r2SCAN gives Pb6S2SeTe3 [C2/m, no. 12] (+1.5% (001) biaxial strain, out-of-plane dimension fixed) a strong-absorption onset (α = 10 μm⁻¹) of 1.657 eV, a spectral reflectance at 589 nm of 56.49 %, a 589 nm refractive index of 6.424, a k (589 nm) of 1.986, a 193 nm refractive index of 0.871 and a k (193 nm) of 1.268.
PBEsol gives Ag2Li2TiS4 [I-42m] (+2% uniaxial strain along [001], other dimensions held) a strong-absorption onset (α = 10 μm⁻¹) of 2.203 eV, a spectral reflectance at 589 nm of 31.42 %, a 589 nm refractive index of 3.528, a k (589 nm) of 0.276, a 193 nm refractive index of 2.026 and a k (193 nm) of 0.987.
r2SCAN gives ordered Al0.75In0.25PS3Se [P1, no. 1] (at the lattice parameters of Al3GaP4S12Se4) a strong-absorption onset (α = 10 μm⁻¹) of 3.429 eV, a spectral reflectance at 589 nm of 19.43 %, a 589 nm refractive index of 2.576, a k (589 nm) of 0.000, a 193 nm refractive index of 2.281 and a k (193 nm) of 1.506.
PBEsol gives ordered SrHf0.5Ti0.5O3 [P4/mmm, no. 123] (pressure: 10 GPa) a strong-absorption onset (α = 10 μm⁻¹) of 3.303 eV, a spectral reflectance at 589 nm of 18.03 %, a 589 nm refractive index of 2.476, a k (589 nm) of 0.002, a 193 nm refractive index of 2.570 and a k (193 nm) of 0.909.
HSE06 predicts that SrAsH [R3m] (-0.75% biaxial strain in the (0001) plane) has a strong-absorption onset (α = 10 μm⁻¹) of 2.564 eV, a spectral reflectance at 589 nm of 22.68 %, a 589 nm refractive index of 2.819, a k (589 nm) of 0.001, a 193 nm refractive index of 2.333 and a k (193 nm) of 1.415.
r2SCAN predicts that As2Ba3OZn [P4/mmm, no. 123] (pressure: 2 GPa) has a strong-absorption onset (α = 10 μm⁻¹) of 1.908 eV, a spectral reflectance at 589 nm of 24.02 %, a 589 nm refractive index of 2.795, a k (589 nm) of 0.560, a 193 nm refractive index of 1.629 and a k (193 nm) of 1.632.
RS-DDH gives AgAsF4 [P4/mmm, no. 123] a strong-absorption onset (α = 10 μm⁻¹) of 6.378 eV, a spectral reflectance at 589 nm of 7.952 %, a 589 nm refractive index of 1.786, a k (589 nm) of 0.000, a 193 nm refractive index of 2.442 and a k (193 nm) of 0.182.
rev-vdW-DF2 predicts that MgSc2SnO6 [P-3m1] has a strong-absorption onset (α = 10 μm⁻¹) of 3.344 eV, a spectral reflectance at 589 nm of 14.75 %, a 589 nm refractive index of 2.241, a k (589 nm) of 0.101, a 193 nm refractive index of 2.359 and a k (193 nm) of 0.852.
MGGAC predicts that orthorhombic Br3CsPb [Pnma, no. 62] has a strong-absorption onset (α = 10 μm⁻¹) of 4.597 eV, a spectral reflectance at 589 nm of 10.61 %, a 589 nm refractive index of 1.966, a k (589 nm) of 0.000, a 193 nm refractive index of 1.817 and a k (193 nm) of 1.349.
r²SCAN+D3(BJ) gives As2SSe2 [C2/m] (at 0.5 GPa) (remark: doubtful) a strong-absorption onset (α = 10 μm⁻¹) of 1.252 eV.
r2SCAN gives CdPb4Se5 [I4/mmm, no. 139] a strong-absorption onset (α = 10 μm⁻¹) of 1.775 eV, a spectral reflectance at 589 nm of 48.02 %, a 589 nm refractive index of 5.255, a k (589 nm) of 1.145, a 193 nm refractive index of 1.003 and a k (193 nm) of 1.490.
r2SCAN predicts that CdCsF5Na2 [Immm, no. 71] has a strong-absorption onset (α = 10 μm⁻¹) of 6.574 eV, a spectral reflectance at 589 nm of 3.642 %, a 589 nm refractive index of 1.472, a k (589 nm) of 0.000, a 193 nm refractive index of 1.702 and a k (193 nm) of 0.125.
r2SCAN gives CSi [P3m1, no. 156] (ε_[1-100] = -2%, uniaxial) a strong-absorption onset (α = 10 μm⁻¹) of 5.075 eV, a spectral reflectance at 589 nm of 20.27 %, a 589 nm refractive index of 2.638, a k (589 nm) of 0.000, a 193 nm refractive index of 3.857 and a k (193 nm) of 1.132. In experiments on unstrained CSi (4H, P63mc), the refractive index is 2.6.
M05-2X gives I2La2Pb [R-3m, no. 166] (+1% (001) biaxial strain, out-of-plane dimension fixed) a strong-absorption onset (α = 10 μm⁻¹) of 3.080 eV, a spectral reflectance at 589 nm of 21.83 %, a 589 nm refractive index of 2.754, a k (589 nm) of 0.000, a 193 nm refractive index of 2.520 and a k (193 nm) of 1.630.
B1WC predicts that In5S3Sb3 [Pmm2, no. 25] has a strong-absorption onset (α = 10 μm⁻¹) of 2.219 eV, a spectral reflectance at 589 nm of 29.33 %, a 589 nm refractive index of 3.313, a k (589 nm) of 0.387, a 193 nm refractive index of 1.392 and a k (193 nm) of 2.095.
PBEsol gives chalcopyrite AgAlSe2 (ε_[001] = -1%, uniaxial) a strong-absorption onset (α = 10 μm⁻¹) of 2.673 eV, a spectral reflectance at 589 nm of 26.23 %, a 589 nm refractive index of 3.083, a k (589 nm) of 0.216, a 193 nm refractive index of 2.017 and a k (193 nm) of 2.055. Experiment gives unstrained AgAlSe2 (chalcopyrite, I-42d) a refractive index of 2.47.
r2SCAN predicts that Ca2Se2Te [I4/mmm, no. 139] has a strong-absorption onset (α = 10 μm⁻¹) of 2.071 eV, a spectral reflectance at 589 nm of 31.01 %, a 589 nm refractive index of 3.435, a k (589 nm) of 0.499, a 193 nm refractive index of 1.742 and a k (193 nm) of 1.685.
B3PW91 gives B4BiAsSb2 [Amm2] a strong-absorption onset (α = 10 μm⁻¹) of 3.617 eV, a spectral reflectance at 589 nm of 28.93 %, a 589 nm refractive index of 3.328, a k (589 nm) of 0.022, a 193 nm refractive index of 2.895 and a k (193 nm) of 3.563.
r2SCAN predicts that ordered Sr0.25Ca0.75Po [Pm-3m, no. 221] (+0.5% (110) biaxial strain) has a strong-absorption onset (α = 10 μm⁻¹) of 2.813 eV, a spectral reflectance at 589 nm of 24.33 %, a 589 nm refractive index of 2.947, a k (589 nm) of 0.002, a 193 nm refractive index of 1.344 and a k (193 nm) of 2.410.
mBJ predicts that La2O5Se2Sn2 [I4/mmm, no. 139] has a strong-absorption onset (α = 10 μm⁻¹) of 2.899 eV, a spectral reflectance at 589 nm of 18.75 %, a 589 nm refractive index of 2.502, a k (589 nm) of 0.230, a 193 nm refractive index of 2.323 and a k (193 nm) of 1.327.
CAM-B3LYP predicts that Lu2S3 [Pnma, no. 62] (at the lattice parameters of Sb2S3) has a strong-absorption onset (α = 10 μm⁻¹) of 5.973 eV, a spectral reflectance at 589 nm of 15.47 %, a 589 nm refractive index of 2.297, a 193 nm refractive index of 3.294 and a k (193 nm) of 0.445.
v2-sregTM predicts that AgAlO2 [Pna21] (+1.5% uniaxial strain along [010]) has a strong-absorption onset (α = 10 μm⁻¹) of 3.707 eV, a spectral reflectance at 589 nm of 12.70 %, a 589 nm refractive index of 2.096, a k (589 nm) of 0.136, a 193 nm refractive index of 2.129 and a k (193 nm) of 0.768.
TPSS predicts that Mg2O4Sn [C2/m, no. 12] has a strong-absorption onset (α = 10 μm⁻¹) of 3.987 eV, a spectral reflectance at 589 nm of 10.82 %, a 589 nm refractive index of 1.980, a k (589 nm) of 0.000, a 193 nm refractive index of 2.049 and a k (193 nm) of 0.517.
PBEsol gives Ga2F3 [C2/m] a strong-absorption onset (α = 10 μm⁻¹) of 3.115 eV, a spectral reflectance at 589 nm of 15.64 %, a 589 nm refractive index of 2.308, a k (589 nm) of 0.000, a 193 nm refractive index of 1.519 and a k (193 nm) of 0.880.